First-principles data

When an O atom (bonded to 1 In and 2 Zn; 3.48 Å from the defect) at an O vacancy (charge 0; the missing O was bonded to 2 In and 2 Zn; nearest metals In at 1.7 Å, Zn at 1.8 Å, In at 2.4 Å, Ga at 3.0 Å and Zn at 3.5 Å) in glassy InGaZnO4 is calculated with HSE06 on r2SCAN geometries (remark: such values missed their lab check; a learned potential made the glass; includes a lasting rearrangement of the glass), the ¹⁷O QCC (C_Q) is 4.69 MHz.